Task: estimate the r2SCAN+rVV10 result for a single Rh adatom at a close-packed step of Au(100) (remark: the adatom is metastable, as it's lower once it enters or rearranges the surface; functionals disagree on its spin).
Answer: d_NN(Au) at the step foot 2.63 Å, net Bader charge at the bottom of the step 0.19 e and absolute Hirshfeld spin magnetic moment at the base of the step 1.06 μB